ordered Hf0.5Zr0.5O2 (P-1), C interstitial (C(i)), an ordered alloy, with the pure elements as reservoirs by HSE06 (remark: a lower state may be missing; not checked against measurements) → formation energy with Fermi level at valence band top (charge -2) 13.10 eV
short-circuited TiN(111)/Hf0.5Zr0.5O2(001)/TiN(111) capacitor with a polar Pca2_1 film and Ti-terminated electrodes, 8 cation planes thick, ordered alloy, rock-salt TiN strained to fit the film, abrupt single-domain model, polarization counted from cubic fluorite, with Ta in place of all the outermost cations and 1/2 O added for each outermost cation at its top interface by LDA on r2SCAN+rVV10 geometries (remark: not checked against measurements) → difference between the polarities in the two interfaces' mean electron barrier (polarized up minus down) 0.15 eV, energy difference between the polarities (polarized up minus down) -0.35 J/m²
the reaction AlH3I* → AlH3* + I* on Al/Cu-terminated θ-CuAl2(101) by harmonic transition-state theory on rev-vdW-DF2 (remark: this method missed its lab check on barriers) → log10 of the forward rate constant in s⁻¹ (200 °C) 10.4, log10 of the forward rate constant in s⁻¹ (300 °C) 10.7, log10 of the forward rate constant in s⁻¹ (400 °C) 11.0, log10 of the backward rate constant in s⁻¹ (300 °C, per site at unit coverages) 8.4
the reaction SiH3N(CH3)2* → SiH2N(CH3)2* + H* on Sc/Si-terminated ScSi(010) (axes c < a < b) by RPBE//rev-vdW-DF2 (remark: not checked against measurements) → reaction energy (each species adsorbed separately) -0.37 eV
rock-salt PbSe, Cu-for-Pb substitution (Cu(Pb)) by r2SCAN+rVV10 with HSE06 band edges + a hydrogenic model with r2SCAN's band mass (remark: spin-orbit coupling matters here, and is left out; less sure for a partly filled d or f shell; this method missed its lab check) → transition level above valence band (0/-1) 0.00 eV, transition level below conduction band (0/-1) 0.72 eV
hexagonal 2H-MoTe2 (P63/mmc) with Mo sites 2% occupied by Nb (2.6×10²⁰ dopants/cm³), bulk layered crystal, periodic array of neutral dopants, at the undoped r2SCAN+rVV10 lattice, no spin-orbit coupling by LAK on r2SCAN+rVV10 geometries (remark: the same calculation in HSE06 missed its lab check; the sampled k-points may miss some valleys) → optical effective mass (undoped host with as many holes in jellium) 1.14 m_e, unscreened plasma energy (undoped host with as many holes in jellium) 0.561 eV
a Si vacancy near the interface of SiO2 on relaxed Si0.25Ge0.75(001), 1.0 Å into the Si0.25Ge0.75 from interface 1, at a site bonded to 1 Ge + 1 O + 2 Si by TASK (remark: one site in one model; shallow levels aren't counted; a nearby site is lower; a lower state of another sort isn't counted; includes a wider rearrangement of the stack; its rebonding leaves an atom further out short of a bond) → stable charge with the Fermi level at the VBM of Si0.25Ge0.75 0.00 e, stable charge with the Fermi level at the CBM of Si0.25Ge0.75 -2 e
monoclinic HfO2 (P21/c), In on Hf's site next to Si on Hf's site, charge 0, spin 1/2, about C1 symmetry, nucleus: O with 1 Si at 1.73 Å and 1 Hf at 2.22 Å, with the most spin by HSE06 (remark: a lower, rearranged state exists) → isotropic ¹⁷O hyperfine coupling a -69.1 MHz, axial ¹⁷O hyperfine coupling b (A∥ = a + 2b) -83.3 MHz, quadrupole coupling eQVzz/h of ¹⁷O 8.43 MHz, field-gradient asymmetry η 0.66, net spin on the atom (in its Voronoi cell) 0.509 electrons, net s spin on the atom (in its PAW sphere) 0.012 electrons
rutile GeO2 (P42/mnm), Zn-for-Ge substitution (Zn(Ge)), net spin 2 μB at charge 0 and 1 μB at charge -1, in a metastable form at charge 0 by DD-r2SCAN (remark: a lower electronic state was found; such values missed their lab check) → effective phonon energy (charge 0, along the 0/-1 configuration coordinate) 35 meV, relaxation energy (charge -1, from the geometry of charge 0) 1.54 eV, Huang Rhys factor (charge -1, from the geometry of charge 0) 40, effective phonon energy (charge -1, along the 0/-1 configuration coordinate) 34 meV, emission width at 0 K (electron capture at charge 0) 0.57 eV
reaction Al(Me-amd)I* → AlI* + Me-amd* on Al/Cu-terminated η2-CuAl(001) (axes b < c < a), Me-amd: N,N'-dimethylacetamidinate by r2SCAN+rVV10//rev-vdW-DF2 (remark: the same calculation in rev-vdW-DF2 missed its lab check; the saddle has no imaginary mode on a rigid slab) → activation barrier from the adsorbed reactant 1.09 eV
tetragonal P4mm PbZr0.5Ti0.5O3(001) slab between two TiN(001) contacts held at the same potential, 16 cation planes thick, ending in (Zr,Ti)O2 below and PbO above, ordered alloy, rock-salt TiN strained to fit the film, abrupt single-domain model by PBEsol on r2SCAN+rVV10 geometries (remark: not checked against measurements; the electrode is strained by up to 5.5%) → energy difference between the polarities (polarized up minus down) 0.61 J/m²
m-ZrO2, Rh-for-Zr substitution (Rh(Zr)), charge 0, spin 1/2, about C1 symmetry, nucleus: Zr with 7 O at 2.07 to 2.27 Å, 3.61 Å from the atom with the most spin by HSE06 (remark: not checked against measurements) → quadrupole coupling eQVzz/h of ⁹¹Zr -20.5 MHz, field-gradient asymmetry η 0.78
pristine (111) facet of Ni, ordered monolayer of C6H6O (R-OH → RO* + ½ H2, R = phenyl), 3.85 molecules per nm², 2 per cell by rev-vdW-DF2 (remark: this kind of calculation missed its lab check; such changes were mostly too negative; a ring has leant over, and binds through its carbons) → change in work function on coating -1.44 eV
the product complex of the gas-phase ligand exchange Cu(dmap)2 + AlCl3 → Cu(dmap)Cl + Al(dmap)Cl2, doublet; dmap: 1-dimethylamino-2-propoxide by ωB97M-V//ωB97X-D3(BJ) (remark: not checked against measurements) → enthalpy at 298 K relative to the separated reactants -330.4 kJ/mol
HCHO adsorbed on Ru(0001) precovered with 0.6 cymene per nm², 1.59 nm² cell, cymene: p-cymene by rev-vdW-DF2 (remark: this method missed its lab check on clean surfaces) → adsorption energy (negative if bound) -1.46 eV
interstitial Co in amorphous La2O3, charge 0, mean over cells' lowest sites by r²SCAN (remark: a learned potential made the glass; charge or spin leaves the guest in some cells) → Bader charge of Co 0.17 e, net spin moment 1.7 μB